At the DD-RSH-CAM level, an Au-on-B substitution in Al₇BN₈ (space group Cm) (alloy with ordered site occupancies) shows an emission FWHM at 300 K for electron capture in charge state -1 of 0.58 eV.

According to DD-RSH-CAM, a Cr-on-Y substitution in rhombohedral YOF (space group R3̄m) (remark: this method missed its lab check on levels) has an emission linewidth at 300 K for hole capture by the -1 charge state of 0.92 eV.

At the HSE06 level, a Sn-on-Mg substitution in MgZnO₂ (space group Pmc2₁) (alloy with ordered site occupancies) (remark: a charge may not be stable) shows an emission linewidth at 300 K for hole capture by the +1 charge state of 0.63 eV.

According to DD-RSH-CAM, K on Dy's site in Dy2O3 (space group Ia-3) (on the 8a site with 6 O neighbours at a mean 2.28 Å) (remark: a charge may not be stable) has an emission FWHM at 300 K for electron capture in charge state -1 of 0.69 eV.

According to DD-RSH-CAM, Y on Ba's site in rhombohedral BaTiO3 (space group R3m) (remark: not converged with the cell's size; this method missed its lab check on levels) has an emission linewidth at 300 K for hole capture by the 0 charge state of 0.74 eV.

At the DD-RSH-CAM level, an Ir-on-Cd substitution in zinc-blende CdS shows an emission FWHM at 300 K for electron capture in charge state +1 of 0.42 eV.

According to DD-RSH-CAM, interstitial Ru in WO₃ (space group P2₁/c) (remark: a lower state may be missing; a less sure level; this method missed its lab check on levels) has an emission FWHM at 300 K for electron capture in charge state +5 of 0.61 eV.

According to DD-RSH-CAM, a P-on-Al substitution in CuAu-I GaAlAs₂ (alloy with ordered site occupancies) has an emission FWHM at 300 K for electron capture in charge state +2 of 0.25 eV.

At the HSE06 level, interstitial Co in ZnInGaO₄ (space group R3m) (remark: a lower state may be missing; this method missed its lab check on levels) shows an emission linewidth at 300 K for hole capture by the +1 charge state of 0.64 eV.

At the HSE06 level, an Ir-on-Zn substitution in MgZn₇Se₈ (space group F4̄3m) (alloy with ordered site occupancy, 4b crystallographic site with 4 adjacent selenium atoms, 2.47 Å away on average) shows an emission FWHM at 300 K for electron capture in charge state +1 of 0.31 eV.

At the DD-RSH-CAM level, an Y-on-Zn substitution in Zn₄SeS₃ (space group P4̄3m) (alloy with ordered site occupancies) (remark: a charge may not be stable; this method missed its lab check on levels) shows an emission linewidth at 300 K for hole capture by the 0 charge state of 0.48 eV.

According to DD-RSH-CAM, a P-on-Mg substitution in MgZnSe₂ (space group P4̄m2) (alloy with ordered site occupancies) has an emission linewidth at 300 K for hole capture by the 0 charge state of 0.53 eV.

According to DD-RSH-CAM, a Ce-on-Ge substitution in zinc-blende GeSi (remark: a charge may not be stable; not converged with the cell's size; not checked against measurements) has an emission FWHM at 300 K for electron capture in charge state 0 of 0.26 eV.

According to DD-RSH-CAM, a Ni-on-Ge substitution in cristobalite-like GeSe₂ (space group I4̄2d) (remark: this method missed its lab check on levels) has an emission FWHM at 300 K for electron capture in charge state -1 of 0.40 eV.

At the DD-RSH-CAM level, interstitial Ag in ferroelectric LiNbO₃ (space group R3c) (remark: a lower state may be missing; a charge may not be stable; the guest may have taken a host atom's site; this method missed its lab check on levels) shows an emission FWHM at 300 K for electron capture in charge state +2 of 0.75 eV.

At the HSE06 level, Zr on Al's site in InAl3P4 (space group P-43m) (an ordered alloy) (remark: this method missed its lab check on levels) shows an emission linewidth at 300 K for hole capture by the 0 charge state of 0.23 eV.